amorphous InGaZnO4 (cooled at 270 K/ps), O atom (neighbours Ga at 1.80 Å (which has 4 O), Ga at 1.91 Å (5 O), In at 2.18 Å (5 O); 1.93 Å from the defect) at an O vacancy (charge +2; the missing O was bonded to 1 In, 2 Ga and 1 Zn; nearest metals Ga at 2.1 Å, In at 2.2 Å, Ga at 2.3 Å, Zn at 2.4 Å and Ga at 3.6 Å), 1 eV broadening, energy scale calibrated to ZnO's measured peak | r2SCAN with half a core hole (remark: not checked against measurements; a learned potential made the glass) | peak cross-section of the O K-edge absorption (the only peak) 1.31 Mb